Crystal, Case, Functional, Centre-to-ligand Sc–I distance [Å], Scandium–oxygen distance [Å], Angle between two Sc–I bonds [deg], Angle I-Sc-O [deg]
gaseous ScI2(OH)⁻, "doublet, anion of: hydroxodiiodoscandium", ωB97X-D3(BJ), 2.771, 1.908, 122, 119